First-principles data

Within ωB97X-D3(BJ), the gas-phase ZrCl4···Ga(CH3)3 adduct formed prior to ligand exchange to Zr(CH3)Cl3 and Ga(CH3)2Cl (singlet) is found to have a Ga–Cl separation for the bond created by the reaction of 2.40 Å and a Mayer bond order of the Ga–Cl bond formed in the reaction of 0.48.